First-principles data

YHf2Au7 in Pmmn, no. 59 by r2SCAN → formation energy -0.64 eV per atom